Calculated properties

LAK on r2SCAN geometries gives an In atom (bonded to 5 O; 3.50 Å from the defect) at interstitial H (charge -1; as H on metal; nearest metals Ga at 1.8 Å, Zn at 1.8 Å, Zn at 2.0 Å, Ga at 2.7 Å and In at 3.5 Å) in amorphous InGaZnO₄ quenched at 270 K/ps (remark: such values missed their lab check, which had only other elements; a learned potential made the glass; usually not the lowest form at this charge) a quadrupole coupling C_Q of ¹¹⁵In of 152 MHz.